- O8PbSe2Tl2 in R-3m: r2SCAN average volume per atom 16.5 Å^3/atom
- AlCr6GaN2 in Fm-3m: optB88-vdW average volume per atom 11.1 Å^3/atom